Computed values

- Au5CuSn6 in C2/m, (100) surface, 6.6 Å film: MACE-MPA-0 (machine-learned potential) specific surface energy 0.54 J m-2